DFT results

[r2SCAN] P at the Σ11 (113)[1-10] symmetric tilt grain boundary of fcc Ir, areal solute density 1/0.86 nm⁻² (remark: not checked against measurements): free surface segregation energy E_seg (bulk Ir substitutional reference, as-cleaved solute site, exothermic negative) = -2.97 eV